Q: What does r2SCAN give for CuV2Te4 (Pm)?
A: The ρ_calc is 6.40 g/cm^3, the decomposition energy (negative if stable) is 40 meV/atom, the cohesive energy is 3.62 eV/atom and the N(EF) is 0.44 per eV per atom.

Q: What does r²SCAN+rVV10 give for Sr4Bi2O (I4mm)?
A: The ρ_calc is 5.95 g/cm^3, the decomposition energy (negative if stable) is -72 meV/atom and the cohesive energy is 3.97 eV/atom.

Q: What does r2SCAN give for TlCa2IrO6 (C2/m)?
A: The ρ_calc is 7.55 g/cm^3, the decomposition energy (negative if stable) is 70 meV/atom and the cohesive energy is 4.84 eV/atom.

Q: What does r2SCAN give for TiSn2O4 (P4_2/mbc)?
A: The ρ_calc is 5.38 g/cm^3, the decomposition energy (negative if stable) is 23 meV/atom and the cohesive energy is 5.43 eV/atom.

Q: What does r²SCAN+rVV10 give for Hf4CO (P2_1/c)?
A: The ρ_calc is 13.19 g/cm^3, the decomposition energy (negative if stable) is 58 meV/atom, the cohesive energy is 7.55 eV/atom and the N(EF) is 0.30 per eV per atom.

Task: estimate the HSE06+D3 result for ordered Cd0.5Zn0.5PbAs2 (I-4).
Answer: ρ_calc 6.86 g/cm^3 and decomposition energy (negative if stable) 128 meV/atom

Task: estimate the r2SCAN result for Sr4Pd5As3 (P-6m2).
Answer: ρ_calc 6.46 g/cm^3, decomposition energy (negative if stable) 46 meV/atom, cohesive energy 3.96 eV/atom and N(EF) 0.48 per eV per atom

Task: estimate the r²SCAN+rVV10 result for K2MoO4 (C2/m).
Answer: ρ_calc 3.21 g/cm^3, decomposition energy (negative if stable) -126 meV/atom and cohesive energy 5.05 eV/atom
In the lab, it shows a density of 3.105 g/cm³ (monoclinic, X-ray powder diffraction).